First-principles data

Q: What does DFT (r2SCAN) give for MnKF$_2$Cl$_2$ [P4/mmm, tetragonal]?
A: The density ρ is 2.796 g/cm^3, the mean nearest-neighbor separation is 2.288 angstrom, the length of lattice vector a is 3.882 angstrom, the lattice parameter c is 7.996 angstrom and the average of the 4 shortest interatomic distances from the Mn site is 1.941 angstrom.

Task: estimate the DFT (r2SCAN) result for AlGa$_4$ScP$_6$ [P3m1, trigonal].
Answer: density ρ 3.502 g/cm^3, mean nearest-neighbor separation 2.379 angstrom, length of lattice vector a 3.890 angstrom, lattice parameter c 19.42 angstrom and average of the 4 shortest interatomic distances from the Sc site 2.526 angstrom

Task: estimate the DFT (PBEsol) result for Ba$_2$Sb$_2$O$_7$ [C2/m, monoclinic].
Answer: density ρ 4.800 g/cm^3, mean nearest-neighbor separation 2.016 angstrom, length of lattice vector a 6.943 angstrom, lattice parameter b 11.23 angstrom, lattice parameter c 5.748 angstrom and angle β between the conventional lattice vectors a and c 103.5 °

Q: What does hybrid DFT (HSE06) give for SnZr$_3$O$_8$ [Cm, monoclinic]?
A: The density ρ is 4.950 g/cm^3, the mean nearest-neighbor separation is 1.995 angstrom, the length of lattice vector a is 13.16 angstrom, the lattice parameter b is 3.967 angstrom, the lattice parameter c is 7.000 angstrom and the angle β between the conventional lattice vectors a and c is 107.2 °.

Task: estimate the DFT (r2SCAN) result for AuCaO$_2$ [C2/m, monoclinic].
Answer: density ρ 7.948 g/cm^3, mean nearest-neighbor separation 2.133 angstrom, length of lattice vector a 6.838 angstrom, lattice parameter b 9.551 angstrom, lattice parameter c 3.443 angstrom and angle β between the conventional lattice vectors a and c 90.17 °

Q: What does DFT (r2SCAN) give for half-Heusler ScPtSb [F-43m] (-3% biaxial strain in the (110) plane)?
A: The density ρ is 9.715 g/cm^3, the mean nearest-neighbor separation is 2.685 angstrom, the shortest bond length from Sc to its first coordination sphere is 2.683 angstrom, the distance from Sc to its farthest first-shell neighbor is 2.757 angstrom and the strain along the (110) plane normal is 2.362 %.

Task: estimate the DFT (r2SCAN) result for PtIn2 [Fm-3m] (+1.5% uniaxial strain along [110]).
Answer: density ρ 10.68 g/cm^3, mean nearest-neighbor separation 2.769 angstrom, shortest bond length from In to its first coordination sphere 2.769 angstrom, distance from In to its farthest first-shell neighbor 2.788 angstrom and mean strain normal to the load axis -0.524 %
In the lab, unstrained PtIn2 (damiaoite, Fm-3m) shows a density of 10.94 g/cm³ (given as specific gravity).

Q: What does DFT (r2SCAN) give for IrSrGe$_3$ [I4mm, tetragonal]?
A: The density ρ is 8.162 g/cm^3, the mean nearest-neighbor separation is 2.608 angstrom, the length of lattice vector a is 4.478 angstrom, the lattice parameter c is 10.10 angstrom and the average of the 5 shortest interatomic distances from the Ir site is 2.459 angstrom.

Task: estimate the DFT (r2SCAN) result for CuAg4In3 [P-6m2].
Answer: density ρ 8.871 g/cm^3, mean nearest-neighbor separation 2.857 angstrom, length of lattice vector a 3.055 angstrom, lattice parameter c 19.44 angstrom and average of the 12 shortest interatomic distances from the Cu site 2.859 angstrom

Task: estimate the DFT (r2SCAN) result for MoTi$_2$ [P4/mmm, tetragonal].
Answer: density ρ 6.514 g/cm^3, mean nearest-neighbor separation 2.711 angstrom, length of lattice vector a 3.197 angstrom, lattice parameter c 9.564 angstrom and average distance from the Ti site to the atoms in its nearest-neighbour shell 2.945 angstrom

Task: estimate the DFT (r2SCAN) result for PbSn$_4$GeSi$_2$ [Cm, monoclinic].
Answer: density ρ 5.619 g/cm^3, mean nearest-neighbor separation 2.598 angstrom, length of lattice vector a 14.56 angstrom, lattice parameter b 4.354 angstrom, lattice parameter c 7.674 angstrom and angle β between the conventional lattice vectors a and c 99.89 °

Task: estimate the DFT (r2SCAN) result for Al$_5$PtIn [P4/mmm, tetragonal].
Answer: density ρ 5.847 g/cm^3, mean nearest-neighbor separation 2.662 angstrom, length of lattice vector a 4.171 angstrom, lattice parameter c 7.260 angstrom and average of the 12 shortest interatomic distances from the In site 2.989 angstrom

Q: What does DFT (r2SCAN) give for Mg3ZnSe4 [P-43m]?
A: The density ρ is 3.724 g/cm^3, the mean nearest-neighbor separation is 2.512 angstrom, the length of lattice vector a is 5.872 angstrom and the average of the 4 shortest interatomic distances from the Se site is 2.543 angstrom.

Task: estimate the DFT (r2SCAN) result for ZnAl$_5$ [P-6m2, hexagonal].
Answer: density ρ 3.508 g/cm^3, mean nearest-neighbor separation 2.794 angstrom, length of lattice vector a 2.805 angstrom, lattice parameter c 13.91 angstrom and average of the 12 shortest interatomic distances from the Al site 2.821 angstrom

Q: What does DFT (r2SCAN) give for Pb6SnSe7 [I4/mmm]?
A: The density ρ is 7.784 g/cm^3, the mean nearest-neighbor separation is 3.059 angstrom, the length of lattice vector a is 4.354 angstrom, the lattice parameter c is 43.10 angstrom and the average of the 6 shortest interatomic distances from the Sn site is 3.058 angstrom.

Task: estimate the DFT (r2SCAN) result for AuAg$_3$Te$_2$ [R32, rhombohedral].
Answer: density ρ 7.374 g/cm^3, mean nearest-neighbor separation 2.651 angstrom, length of lattice vector a 8.170 angstrom, lattice parameter c 9.067 angstrom and average of the 4 shortest interatomic distances from the Te site 2.685 angstrom
In the lab, AuAg3Te2 (petzite, I4132) shows a density of 9.1 g/cm³.